Simulation summary

r²SCAN predicts that orthorhombic yttrium gallium germanide Y4GaGe3 (Pmm2) has a reflectivity at 450 nm of 44 %, a reflectivity at 550 nm of 43 %, a reflectivity at 633 nm of 40 % and a reflectivity at 650 nm of 39 %. r²SCAN gives tetragonal intermetallic Mg4Pd2Zn (P4/mmm) a first-neighbor distance r(Mg–Pd) of 2.71 Å and a first-neighbor distance r(Mg–Zn) of 2.77 Å. r²SCAN gives orthorhombic barium fluoride BaF3 (Pmmn) a principal component of the electric field gradient at the barium site of 3.39 ×10²¹ V/m², an electric field gradient asymmetry η at the barium nucleus of 0.12, an abs(CQ) for Ba of 19.3 MHz and a max. NQR freq. (Ba) of 9.69 MHz. r²SCAN predicts that monoclinic intermetallic TaFe2Pd8 (C2/m) has a spontaneous magnetization of 0.55 T and a spin polarization at the Fermi level of -13 %. r²SCAN gives tetragonal intermetallic TaV2Co5 (I4/mmm) a colour parameter L* of 79, a CIE 1976 a* coordinate of 2, a yellowness (b*) of 0.00 and a CIELAB chroma of 2. r²SCAN predicts that CsPuMo2O8 (P-3m1) has an effective mass of electrons of 5.70 mₑ. r²SCAN gives LiPa2Pt3 (C2/m) a σ_abs/V for a small spherical nanoparticle in water at λ = 400–700 nm of 14 μm²/μm³ and a σ_abs/V for a small spherical nanoparticle in water at λ = 700–1350 nm of 5.1 μm²/μm³. r²SCAN gives monoclinic platinum zinc boride Pt3ZnB (C2/m) a g(EF) of 0.29 per eV per atom. HSE06 predicts that orthorhombic AgBiSBr2 (Cmcm) has a calculated minimum direct band gap of 1.35 eV, a calculated Eg^SOC of 1.00 eV and a calculated Eg^dir (with SOC) of 1.00 eV. r²SCAN gives orthorhombic strontium ruthenium oxide Sr4Ru3O12 (Pmn2_1) a d ln μ/d ln V of the magnetic moment μ of 0.30 and a bulk modulus of elasticity of 109 GPa. r²SCAN gives cubic intermetallic MgZrAgZn (F-43m) a Zr 4d electron count per atom (filled states) of 3.7, a normalized first moment of the occupied Zr 4d projected density of states about EF of -2.08 eV, an Ag 4d electron count per atom (filled states) of 9.7, a normalized first moment of the occupied Ag 4d projected density of states about EF of -5.67 eV, a Zn 3d electron count per atom (filled states) of 9.9 and a normalized first moment of the occupied Zn 3d projected density of states about EF of -7.56 eV. r2SCAN+rVV10 shifted to the HSE06 gap gives monoclinic C11H12O7S (P2_1/m) a direct absorption onset at α = 1 μm⁻¹ of 4.71 eV, a calculated offset of the absorption onset above the band gap of 0.22 eV, a direct absorption onset at α = 10 μm⁻¹ of 4.87 eV, a direct contribution to the absorption coefficient at 589 nm of 0.00 per μm and a theoretical maximum power conversion efficiency of a 0.5 μm thick solar cell from direct absorption of 0.0 %.